compound; symmetry; case; functional; remark; result
orthorhombic TaSrNO2; #26; (010) surface plane, 23.0 Å thick layer; DFT-PBEsol; -; conduction band minimum below the vacuum level 4.16 eV
hexagonal W2TaN3; #189; (10-10) surface plane, 4.3 Å thick layer; DFT-PBE; -; work function φ 4.36 eV
Mn2GaSi; Pmn21; (100) surface, 3.8 Å film; DFT-PBE; -; magnetic moment per atom 1.36 μ_B/atom
hexagonal RuScGe; #189; (10-10) surface plane, 11.9 Å thick layer; DFT (r2SCAN); doubtful: it includes the strain energy of another functional's geometry; E_surf 2.07 J m⁻²